DFT results

Task: estimate the LDA result for the Al5GaN6(10-10) surface (space group No. 157) (4.7 Å thin film).
Answer: ionization energy 5.68 eV

Task: estimate the PBEsol result for the (0001) surface of Zr2Ta3 (space group R-3m) (9.8 Å film).
Answer: density of states within about 0.2 eV of the Fermi level 1.462 states/eV per atom